DFT results

crystal & space group & case & method & remark & result \\
\hline
wurtzite ZnO & P63mc & Al on Zn's site next to Mg on Zn's site, charge +1 & r2SCAN & such values missed their lab check, which had only other elements & initial-state Zn 2p binding-energy shift from the perfect crystal (mean over 4 atoms 2.8 Å from the defect's centre) 0.58 eV; initial-state Zn 2p binding-energy shift from the perfect crystal (one atom 4.0 Å from the defect's centre) 0.54 eV; initial-state Zn 2p binding-energy shift from the perfect crystal (mean over 2 atoms 4.6 Å from the defect's centre) 0.53 eV \\
InGaZnO4 & P2/m & interstitial Ga, Ga and Zn ordered in rows, charge +1, on the In site with 6 O at 2.15 to 2.21 Å & r2SCAN & such values missed their lab check, which had only other elements; metastable, as the same atoms form a lower defect & initial-state Zn 2p binding-energy shift from the perfect crystal (one atom 5.7 Å from the defect's centre) 0.63 eV \\